Simulation summary

## zirconium carbide [Fm-3m], Hf impurity, rich limits from the elemental reference phases or the onset of spontaneous vacancy formation, neglecting secondary compound phases
DFT-r2SCAN results
remark: this method missed its lab check; this route is in doubt
equilibrium activation energy Q for diffusion via Zr vacancies in the Zr-rich limit, measured from its lowest-energy site: 12.35 eV
equilibrium activation energy Q for diffusion via Zr vacancies in the C-rich limit, measured from its lowest-energy site: 11.20 eV